r²SCAN+rVV10 run on amorphous SiO2 with 4.1 OH/nm², band of the Si-O stretch of OH bonded to Si (mixed with the motion of the slab's own bonds; the lower in wavenumber of 2 such; one mode per cell) at the reacting site before the step O-H* + Si(nPr)Cl3 → O-Si(nPr)Cl2* + HCl, lateral cell size 1.5 nm² (remark: one small patch, and a learned potential made the glass; less sure, as it couples to atoms that were held) finished: share of the named motion in the band = 60 %